| compound | space group | case | theory | remark | result |
|---|---|---|---|---|---|
| TaC | Fm-3m | iron incorporated on the carbon sublattice (Fe_{C}) | RPBE on r2SCAN geometries | not checked against measurements | solution energy (against bulk Fe and diamond) 3.88 eV |
| an extra Ni atom in amorphous Y2Si2O7 | - | charge 0, mean over cells' lowest sites | r²SCAN | not checked against measurements; a learned potential made the glass; the glass settled further in some cells | solution energy (against bulk Ni) 1.98 eV; solution energy (against a free Ni atom) -2.62 eV |
| excess Co atom in non-crystalline WO3 | - | charge +3, Fermi level at mid-gap, mean over cells' lowest sites | DD-PBE0 on r2SCAN geometries | not checked against measurements; a learned potential made the glass; the glass settled further in some cells | solution energy (against a free Co atom) -7.24 eV |
| excess Na atom in non-crystalline W36Si14N50 | - | relaxed from the largest voids, mean over sites | r²SCAN | not checked against measurements; a learned potential made the glass; the glass settled further at some sites | solution energy (against bulk Na) -1.15 eV |
| amorphous As2Se3 | - | one He atom, at one cell's lowest site, centred 3.2 Å from the nearest atom of the undisturbed glass, closest contact He to As 3.24 Å | PBE0-D3(BJ) on r2SCAN+rVV10 geometries | not checked against measurements; a learned potential made the glass | solution energy (from the free gas, negative if bound) -0.03 eV |
| Nb4N3 | I4/mmm | Ga on Nb's site, the lowest of the inequivalent sites, rich limits set by the pure elements or spontaneous vacancies, ignoring other compounds | PBEsol on r2SCAN geometries | not checked against measurements | solution energy (Nb-rich, Ga from bulk Ga) 2.73 eV; solution energy (N-rich, Ga from bulk Ga) 0.70 eV |
| NiSi2 | Fm-3m | indium at an interstitial site (In_{i}) | PBEsol on r2SCAN geometries | not checked against measurements; it pushes an atom of Si off its site | solution energy (against bulk In) 4.72 eV |
| IrSi | Pnma | Ga on Ir's site | r²SCAN | not checked against measurements | solution energy (against bulk Ga and bulk Ir) 1.18 eV |
| extra W atom in borosilicate glass with four B to 15 Si | - | charge +3, Fermi level at mid-gap, mean over cells' lowest sites | DD-PBE0 on r2SCAN geometries | not checked against measurements; the glass is a bond-switching model | solution energy (against a free W atom) 0.75 eV |
| TiC | Fm-3m | phosphorus trapped by the carbon vacancy, P next to 6 Ti, including the vacancy's formation, P taken from PH3 with release of H2, removed C referred to the pure element | r²SCAN | not checked against measurements | solution energy (without zero-point energy) 1.08 eV; solution energy (with zero-point energy) 0.92 eV |
| extra Rh atom in borosilicate glass with four B to 15 Si | - | charge +1, Fermi level at mid-gap, mean over cells' lowest sites | r²SCAN | not checked against measurements; the glass is a bond-switching model | solution energy (against bulk Rh) 3.85 eV; solution energy (against a free Rh atom) -1.56 eV |
| RuSi | Pm-3m | Ga on Si's site | RPBE on r2SCAN geometries | not checked against measurements; may not be converged with the cell's size | solution energy (against bulk Ga and bulk Si) 0.29 eV |
| ZrSi2 | Cmcm | gallium incorporated on the silicon sublattice (Ga_{Si}), the lowest of the inequivalent sites | RPBE on r2SCAN geometries | not checked against measurements | solution energy (against bulk Ga and bulk Si) -0.06 eV |
| Ti2N | P4_2/mnm | sodium incorporated on the titanium sublattice (Na_{Ti}) | PBEsol on r2SCAN geometries | not checked against measurements | solution energy (against bulk Na and bulk Ti) 3.98 eV |
| SiOₓ (amorphous, x = 1.5, cell formula Si44O66) | - | one He atom, at one cell's lowest site, centred 3.04 Å from the nearest atom of the undisturbed glass, closest contact He to O 3.04 Å | r2SCAN on r2SCAN+rVV10 geometries | not checked against measurements; the glass is a bond-switching model | solution energy (from the free gas, negative if bound) 0.00 eV |
| PtAl2 | Fm-3m | cobalt incorporated on the platinum sublattice (Co_{Pt}), rich limits set by the pure elements or spontaneous vacancies, ignoring other compounds | r²SCAN | not checked against measurements | solution energy (Pt-rich, Co from bulk Co) 2.37 eV; solution energy (Al-rich, Co from bulk Co) -0.53 eV |
| TiAlN2 | I4_1/amd | vanadium incorporated on the aluminum sublattice, an ordered alloy | optB86b-vdW on r2SCAN geometries | not checked against measurements | solution energy (against bulk V and bulk Al) -0.50 eV |
| NiSi | Pnma | Bi on Si's site, rich limits set by the pure elements or spontaneous vacancies, ignoring other compounds | optB86b-vdW on r2SCAN geometries | not checked against measurements | solution energy (Ni-rich, Bi from bulk Bi) 1.74 eV; solution energy (Si-rich, Bi from bulk Bi) 2.72 eV |
| TaN | P-62m | lanthanum incorporated on the tantalum sublattice (La_{Ta}), the lowest of the inequivalent sites, rich limits set by the pure elements or spontaneous vacancies, ignoring other compounds | RPBE on r2SCAN geometries | not checked against measurements; may not be converged with the cell's size | solution energy (Ta-rich, La from bulk La) 1.77 eV; solution energy (N-rich, La from bulk La) -0.20 eV |
| V2N | P-31m | F trapped at a vacancy of V, F next to 3 V and 1 N, including the vacancy's formation, F taken from HF with release of H2, removed V referred to the pure element | RPBE on rescaled r2SCAN geometries | not checked against measurements | solution energy (without zero-point energy) 3.29 eV; solution energy (with zero-point energy from r2SCAN) 3.24 eV |
| Pd2Si | P-62m | iridium incorporated on the palladium sublattice (Ir_{Pd}), the lowest of the inequivalent sites, rich limits set by the pure elements or spontaneous vacancies, ignoring other compounds | PBEsol on r2SCAN geometries | not checked against measurements | solution energy (Pd-rich, Ir from bulk Ir) 0.43 eV; solution energy (Si-rich, Ir from bulk Ir) -0.72 eV |
| HfB2 | P6/mmm | Be on B's site, rich limits set by the pure elements or spontaneous vacancies, ignoring other compounds | RPBE on r2SCAN geometries | not checked against measurements; may not be converged with the cell's size | solution energy (Hf-rich, Be from bulk Be) -0.80 eV; solution energy (B-rich, Be from bulk Be) 0.67 eV |
| Ta2N | P-31m | indium incorporated on the tantalum sublattice (In_{Ta}) | PBEsol on r2SCAN geometries | not checked against measurements | solution energy (against bulk In and bulk Ta) 3.30 eV |
| TiSi | Pnma | rhodium incorporated on the silicon sublattice (Rh_{Si}) | optB86b-vdW on r2SCAN geometries | not checked against measurements | solution energy (against bulk Rh and bulk Si) 0.99 eV |
| VN | P-6m2 | Au on V's site | RPBE on r2SCAN geometries | not checked against measurements | solution energy (against bulk Au and bulk V) 7.20 eV |
| Ti3SiC2 | P6_3/mmc | antimony incorporated on the carbon sublattice (Sb_{C}) | RPBE on r2SCAN geometries | not checked against measurements | solution energy (against bulk Sb and diamond) 6.57 eV |
| Mo3Si | Pm-3n | Zn on Si's site, rich limits set by the pure elements or spontaneous vacancies, ignoring other compounds | optB86b-vdW on r2SCAN geometries | not checked against measurements | solution energy (Mo-rich, Zn from bulk Zn) -0.15 eV; solution energy (Si-rich, Zn from bulk Zn) 1.07 eV |
| Ta4N5 | I4/m | tin incorporated on the nitrogen sublattice (Sn_{N}), the lowest of the inequivalent sites | optB86b-vdW on r2SCAN geometries | not checked against measurements | solution energy (against bulk Sn and N2) 7.01 eV |
| excess Ti atom in non-crystalline SiO2 | - | charge +3, Fermi level at mid-gap, mean over cells' lowest sites | PBEsol on r2SCAN geometries | not checked against measurements; a learned potential made the glass | solution energy (against bulk Ti) 3.87 eV; solution energy (against a free Ti atom) -1.95 eV |
| TaB2 | P6/mmm | ruthenium at an interstitial site (Ru_{i}) | PBEsol on r2SCAN geometries | not checked against measurements; it pushes an atom of B off its site | solution energy (against bulk Ru) 6.52 eV |
| NbC | Fm-3m | Si on Nb's site | RPBE on r2SCAN geometries | not checked against measurements; the ideal crystal is unstable in this method | solution energy (against bulk Si and bulk Nb) 3.26 eV |
| Ni3Si | Pm-3m | sulfur at an interstitial site (S_{i}), most stable site, S next to 6 Ni and 2 Si, S taken from H2S with release of H2 | PBEsol on rescaled r2SCAN geometries | not checked against measurements; the small cell strains the interstitial, raising its energy | solution energy (without zero-point energy) 4.09 eV; solution energy (with zero-point energy from r2SCAN) 4.02 eV |